DFT results

Q: What does r2SCAN meta-GGA give for orthorhombic Y$_{4}$Ni$_{3}$Pt (space group No. 25)?
A: The absorption of a small sphere in water (400 to 700 nm) is 18 μm²/μm³ and the absorption of a small sphere in water (700 to 1350 nm) is 5.2 μm²/μm³.

Task: estimate the r2SCAN meta-GGA result for tetragonal YbMn$_{2}$Si$_{2}$ (space group No. 139).
Answer: absorption of a small sphere in water (400 to 700 nm) 14 μm²/μm³ and absorption of a small sphere in water (700 to 1350 nm) 5.0 μm²/μm³

Q: What does r2SCAN meta-GGA give for hexagonal NbCoAl (space group No. 189)?
A: The absorption of a small sphere in water (400 to 700 nm) is 8.7 μm²/μm³ and the absorption of a small sphere in water (700 to 1350 nm) is 2.4 μm²/μm³.

Task: estimate the r2SCAN meta-GGA result for ScZrPd2 (space group P4/mmm).
Answer: absorption of a small sphere in water (400 to 700 nm) 29 μm²/μm³ and absorption of a small sphere in water (700 to 1350 nm) 5.5 μm²/μm³

Q: What does r2SCAN meta-GGA give for orthorhombic NbRuIrPt (space group No. 47)?
A: The absorption of a small sphere in water (400 to 700 nm) is 6.2 μm²/μm³ and the absorption of a small sphere in water (700 to 1350 nm) is 2.7 μm²/μm³.

Task: estimate the r2SCAN meta-GGA result for orthorhombic Y$_{2}$PdSn$_{6}$ (space group No. 65).
Answer: absorption of a small sphere in water (400 to 700 nm) 15 μm²/μm³ and absorption of a small sphere in water (700 to 1350 nm) 4.1 μm²/μm³

Q: What does r²SCAN+rVV10 give for rhombohedral La$_{8}$P$_{3}$SeS$_{4}$ (space group No. 166)?
A: The absorption of a small sphere in water (400 to 700 nm) is 10 μm²/μm³ and the absorption of a small sphere in water (700 to 1350 nm) is 31 μm²/μm³.

Task: estimate the r2SCAN meta-GGA result for tetragonal Sr$_{2}$Cu$_{3}$AgSb$_{4}$ (space group No. 115).
Answer: absorption of a small sphere in water (400 to 700 nm) 12 μm²/μm³ and absorption of a small sphere in water (700 to 1350 nm) 9.8 μm²/μm³

Task: estimate the r²SCAN+rVV10 result for rhombohedral Y$_{8}$AsP$_{3}$Te$_{3}$ (space group No. 166).
Answer: absorption of a small sphere in water (400 to 700 nm) 13 μm²/μm³ and absorption of a small sphere in water (700 to 1350 nm) 15 μm²/μm³

Q: What does r²SCAN+rVV10 give for monoclinic Cu$_{2}$HgGeTeSe$_{3}$ (space group No. 8)?
A: The absorption of a small sphere in water (400 to 700 nm) is 10 μm²/μm³ and the absorption of a small sphere in water (700 to 1350 nm) is 4.0 μm²/μm³.

Q: What does r2SCAN meta-GGA give for ThCr2Si2-type SmNi₂As₂?
A: The absorption of a small sphere in water (400 to 700 nm) is 20 μm²/μm³ and the absorption of a small sphere in water (700 to 1350 nm) is 5.7 μm²/μm³.

Q: What does r2SCAN meta-GGA give for Sc7Ru3 (space group C2/m)?
A: The absorption of a small sphere in water (400 to 700 nm) is 12 μm²/μm³ and the absorption of a small sphere in water (700 to 1350 nm) is 4.1 μm²/μm³.

Task: estimate the r2SCAN meta-GGA result for orthorhombic Sc$_{2}$MgPd$_{2}$ (space group No. 71).
Answer: absorption of a small sphere in water (400 to 700 nm) 23 μm²/μm³ and absorption of a small sphere in water (700 to 1350 nm) 6.5 μm²/μm³

Q: What does r2SCAN meta-GGA give for tetragonal HfPd$_{7}$ (space group No. 139)?
A: The absorption of a small sphere in water (400 to 700 nm) is 14 μm²/μm³ and the absorption of a small sphere in water (700 to 1350 nm) is 4.0 μm²/μm³.

Q: What does r2SCAN meta-GGA give for cubic Zr$_{4}$Pt$_{2}$N (space group No. 227)?
A: The absorption of a small sphere in water (400 to 700 nm) is 14 μm²/μm³ and the absorption of a small sphere in water (700 to 1350 nm) is 5.4 μm²/μm³.

Q: What does r2SCAN meta-GGA give for monoclinic ZrIr (space group No. 11)?
A: The absorption of a small sphere in water (400 to 700 nm) is 12 μm²/μm³ and the absorption of a small sphere in water (700 to 1350 nm) is 4.6 μm²/μm³.